{"compound": "CoCr₂Se₄", "space_group": "C2/m", "system": "(001) slab, film 5.4 angstroms in thickness", "method": "DFT (r2SCAN)", "remark": "doubtful", "work function φ [eV]": 5.33}
{"compound": "VSi2O6", "space_group": "C2/c", "system": "(001) surface, 7.5 Å film", "method": "DFT (r2SCAN)", "work function φ [eV]": 7.17}
{"compound": "SrIrNiSb₂", "system": "(100)-cut slab, ~11 Å thick, indexed on the ordered crystal's axes", "method": "hybrid DFT (HSE06)", "work function φ [eV]": 4.07}
{"compound": "BaZn₂", "space_group": "Imma", "system": "(110) slab, film 8.4 angstroms in thickness", "method": "DFT (PBEsol)", "work function φ [eV]": 2.70}
{"compound": "RuSnSe", "system": "(010)-cut slab, ~9 Å thick, indexed on the ordered crystal's axes", "method": "DFT (PBEsol)", "work function φ [eV]": 4.50}
{"compound": "Sr2Au3Al6", "space_group": "P-62m", "system": "(10-10) surface, 20.6 Å film", "method": "hybrid DFT (HSE06)", "work function φ [eV]": 3.10}
{"compound": "Sr3PdCu", "system": "(010) film, about 8 Å thick (on the ordered crystal's own axes), with Na for the outermost Sr", "method": "DFT (r2SCAN)", "work function φ [eV]": 3.07}
{"compound": "Ru5Ni", "space_group": "R32", "system": "(10-10) surface, 5.3 Å film", "method": "hybrid DFT (HSE06)", "work function φ [eV]": 4.60}
{"compound": "Y₄SnC₂Bi", "space_group": "P-6m2", "system": "(11-20) slab, film 5.4 angstroms in thickness", "method": "DFT (r2SCAN)", "work function φ [eV]": 2.73}
{"compound": "Mg3TiRh4", "space_group": "R-3m", "system": "(11-20) surface, 10.9 Å film", "method": "DFT (PBEsol)", "work function φ [eV]": 4.29}
{"compound": "Sr₂Sn₂Bi", "system": "(110)-cut slab, ~9 Å thick, indexed on the ordered crystal's axes", "method": "DFT (r2SCAN)", "work function φ [eV]": 3.14}
{"compound": "Pd₂Ni₆N", "system": "(111)-cut slab, ~8 Å thick, indexed on the ordered crystal's axes, outermost Ni replaced by V", "method": "hybrid DFT (HSE06)", "work function φ [eV]": 4.95}